{"formula": "La3Bi7", "case": "(010) film, about 13 Å thick, with Sb for the outermost Bi", "xc": "DFT (PBEsol)", "work function [eV]": 3.47}
{"formula": "AlMg3Ba2", "sg": "R-3m", "case": "neutral Ba_Mg, 24-atom cell, chemical potentials of the pure elements", "xc": "PET-OMAD-S (machine-learned potential)", "defect formation energy [eV]": 0.58}
{"formula": "CuPd7As2", "sg": "I4/mmm", "case": "(100) surface plane, d_slab = 7.9 Å", "xc": "DFT (PBEsol)", "work function [eV]": 4.75}
{"formula": "CoCaF4", "sg": "I41/a", "case": "(001) surface plane, d_slab = 10.9 Å", "xc": "PBEsol+U", "ionization potential [eV]": 5.95}